Simulation summary

| compound | symmetry | functional | result |
|---|---|---|---|
| MgPdAu₂ | P4/mmm | r2SCAN meta-GGA | mean Bader charge (Mg) 1.63 e; mean Bader charge (Pd) -0.39 e; mean Bader charge (Au) -0.62 e |
| Ba5Ag4Zn | P4/mmm | r2SCAN meta-GGA | electrons per atom (filled shells, Ba 5p) 6.0; band centre from the Fermi level (filled shells, Ba 5p) -14.34 eV; electrons per atom (filled shells, Ag 4d) 9.9; band centre from the Fermi level (filled shells, Ag 4d) -4.88 eV; electrons per atom (filled shells, Zn 3d) 10; band centre from the Fermi level (filled shells, Zn 3d) -7.18 eV |
| LiInAs₂O₇ | C2 | HSE06 hybrid DFT | computed least direct gap 4.89 eV; computed band gap with spin-orbit coupling 4.77 eV |
| umangite (Cu₃Se₂) | - | r2SCAN meta-GGA | colour CIELAB (L*) 51; colour CIELAB (a*) 2; colour CIELAB (b*) -9; colour CIELAB (C*) 9 |